Calculated properties

Task: estimate the r2SCAN result for Ba2CoIrGa6 (R-3m).
Answer: Ga 4s PDOS per atom integrated over occupied states 1.3, barycentre of the filled part of the Ga 4s band referenced to the Fermi energy -6.49 eV, Ga 4p PDOS per atom integrated over occupied states 2.2 and barycentre of the filled part of the Ga 4p band referenced to the Fermi energy -3.16 eV

Task: estimate the r2SCAN result for La3NiAl3Sn2 (P-62m).
Answer: Al 3p PDOS per atom integrated over occupied states 2.1, barycentre of the filled part of the Al 3p band referenced to the Fermi energy -2.78 eV, Sn 5s PDOS per atom integrated over occupied states 1.3, barycentre of the filled part of the Sn 5s band referenced to the Fermi energy -7.38 eV, Sn 5p PDOS per atom integrated over occupied states 2.7 and barycentre of the filled part of the Sn 5p band referenced to the Fermi energy -2.11 eV